Simulation summary

24R-carborundum (R3m), copper substituting for silicon (Cu(Si)) (site 5 of 8), dopant: Cu, 12.5%; r2SCAN; cell parameter a: 3.077 Å; c-axis length: 61.12 Å; average nearest-neighbor distance at the 4-coordinate dopant site: 1.973 Å; change in average atomic volume: 1.024 %
ordered SrHf0.5Ti0.5O3 (I4/m); r2SCAN; E_form: -3.61 eV atom⁻¹
V4AlS8 (F-43m), O substituting for S (3-fold site), 12.5% O; HSE06; D(E) averaged from about 0.4 eV below to about 0.4 eV above EF: 0.004 states/eV per atom; M_tot per cell: 5 μB; largest atomic spin magnetic moment: 1.796 μB
Ni2Pt2CoMn (P2/m), (110) surface plane, 13.7 Å slab; HSE06; net magnetization: 1.52 μB/atom
CoScP (Pnma), (010) surface plane, 9.3 Å slab; HISS; D(E) averaged from about 0.2 eV below to about 0.2 eV above EF: 0.235 states/eV per atom
V2SiN2S2 (P-6m2), (11-20) surface, 4.5 Å film; LDA; work function: 5.94 eV
SrCuMnTe3 (P21/m), (010) surface, 8.3 Å film; PBEsol; D(E) averaged from about 0.2 eV below to about 0.2 eV above EF: 0.292 states/eV per atom; spin polarization near EF: 99.69 %; largest atomic spin magnetic moment: 3.744 μB
ordered CaAl0.75Ga0.25AsO (Cm); PBEsol; average electron effective mass: 0.31 m_0